Crystal, Space group, Case, Functional, Remark, Result, expt.
Sc2IrCu, Fm-3m, -, EV93, -, DOS within ~0.4 eV of E_F 0.595 states/eV per atom, -
Ag12InAu3, No. 42, -, MACE-MPA-0 (machine-learned potential), -, S-wave velocity of the polycrystalline material 1.508 km s⁻¹; Debye temperature from elastic constants 191.9 K, -
LiNbO3-type ZnTiO3, R3c, -, RPA@r2SCAN, doubtful: it includes the strain energy of another functional's geometry, formation energy per atom -2.60 eV atom⁻¹, ZnTiO3 (R-3): formation enthalpy -309.1 kcal/mol (298 K)
GaO(001), No. 92, film 11.2 angstroms in thickness, PBEsol, -, electron work function 5.32 eV, -
Zr4MoIn3, No. 123, "neutral vacant indium site (12-fold site), 32 atoms/cell", PBEsol, -, DOS within ~0.4 eV of E_F 0.672 states/eV per atom, -
TiTe2, P63mc, -, LDA, doubtful: it includes the strain energy of another functional's geometry, formation energy per atom -0.69 eV atom⁻¹, TiTe2 (P-3m1): formation enthalpy -50.9 kcal/mol
4H-SnS2, -, "platinum atom occupying a tin lattice site, substitution level 1/8", LDA, doubtful: it includes the strain energy of another functional's geometry, substitution energy -0.22 eV, -
AgCuIn2Bi2, F222, "(110) surface, 7.2 Å film", r2SCAN, doubtful, DOS within ~0.2 eV of E_F 0.423 states/eV per atom, -
Ca2CoNiN2, No. 136, "phosphorus atom occupying a nitrogen lattice site, substitution level 1/8", r2SCAN, doubtful, DOS within ~0.4 eV of E_F 0.388 states/eV per atom; spin polarization around the Fermi energy 27.87 %; total spin magnetic moment of the cell 3.994 μ_B; largest single-site spin moment (m_max) 1.574 μ_B, -
FeCo4(10-11), No. 164, film 8.5 angstroms in thickness, PET-OMat-S (machine-learned potential), -, E_surf 2.45 J m⁻², -
SnGeO4(100), No. 47, film 7.6 angstroms in thickness, PBEsol, -, electron affinity (EA) 6.16 eV, -
bixbyite In2O3, No. 206, -, HSE06, -, theoretical largest gap near E_F 2.590 eV; theoretical highest occupied to lowest unoccupied eigenvalue gap 2.590 eV, band gap 2.8 eV (cubic)
Cd8S4SeTe3, P1, "neutral Se-on-S antisite (site 3 of 4), 32-atom cell", B3LYP, -, theoretical largest gap near E_F 1.326 eV; theoretical highest occupied to lowest unoccupied eigenvalue gap 1.326 eV, -
Ru2Cu7Al3, No. 156, -, HSE06, -, DOS within ~0.4 eV of E_F 0.319 states/eV per atom, -
PtAg5(110), No. 123, film 8.0 angstroms in thickness, r2SCAN+SOC, -, electron work function 4.40 eV, -
Ca2CdAsBi(100), No. 36, film 8.9 angstroms in thickness, r2SCAN, -, electron affinity (EA) 3.29 eV, -
CoSn2, I4/mcm, "Pb substituting for Sn, 1 in 16", MVS, -, DOS within ~0.4 eV of E_F 0.504 states/eV per atom, -
LaZn3N3, No. 194, "copper atom occupying a zinc lattice site (4-fold site), substitution level 1/18", r2SCAN, -, substitution energy 1.69 eV, -
orthorhombic perovskite ZnGeO3, -, -, PBEsol, -, V/N 9.3 Å³ per atom, -
YbIn3, -, "(111)-oriented film, ~8 Å thick", PBEsol, doubtful, DOS within ~0.2 eV of E_F 0.602 states/eV per atom, -
NbMo2Se4Te2, -, 2D form, AM05, doubtful: the cell's symmetry or starting geometry may have kept it from a lower structure, DOS within ~0.4 eV of E_F 0.505 states/eV per atom, -
2H-NbSe2, No. 194, "phosphorus atom occupying a selenium lattice site, substitution level 1/36", rev-vdW-DF2, "doubtful: the cells may differ in a second way, such as a distortion that only some of them made, so their differences needn't come from the stated change", DOS within ~0.4 eV of E_F 0.629 states/eV per atom, -
Mg3Y3AgCuZn, No. 143, "indium atom occupying a zinc lattice site, substitution level 1/6", r2SCAN, -, substitution energy -0.52 eV, -
Au5Al, No. 189, "neutral vacant aluminum site, 36-atom supercell, Au-rich conditions", PET-OMat-S (machine-learned potential), -, ΔE_f 0.38 eV, -
Sr2MnFeO6, No. 123, "neutral vacant oxygen site (next to 1 Fe and 1 Mn), 40 atoms/cell", PBEsol+DMFT, -, long-time d-shell moment in the paramagnet (maximum over sites) 4.295 μ_B; largest equal-time local magnetic moment of any d shell 4.378 μ_B, -
HfNbMo2N4, No. 156, -, MS-PBEl, -, DOS within ~0.4 eV of E_F 0.491 states/eV per atom, -
Hf5ZnSb3, No. 193, "neutral vacant hafnium site (7-fold site), vs. pure elements, 36 atoms/cell", PET-MAD-S 1.6 (machine-learned potential), -, ΔE_f 1.71 eV, -
CdHgZn3Se5(100), No. 44, film 6.2 angstroms in thickness, r2SCAN, doubtful: it includes the strain energy of another functional's geometry, E_surf 0.38 J m⁻², -
TaNb5In2, No. 139, -, PBEsol, -, DOS within ~0.4 eV of E_F 0.649 states/eV per atom; Voigt–Reuss–Hill shear modulus 65.88 GPa; Hill-averaged Young's modulus 173.5 GPa; highest Γ-point phonon frequency of the simulation cell 236.5 cm⁻¹; formation energy referenced to the P4/mmm phases of Ta3In and Nb3In -6.496 meV per atom; Poisson's ratio (Voigt–Reuss–Hill average) 0.317, -
Bi2S3, No. 2, "neutral vacant sulfur site (2-fold site), 30-atom supercell, Bi-rich conditions", r2SCAN+D3(BJ), -, ΔE_f 1.05 eV, -
HgSbP, No. 156, -, N12-SX, -, theoretical electronic band gap 0.00 eV, -
NaInP, No. 12, "neutral native phosphorus interstitial, 36 atoms/cell", r2SCAN, -, theoretical largest gap near E_F 0.573 eV; theoretical highest occupied to lowest unoccupied eigenvalue gap 0.000 eV, -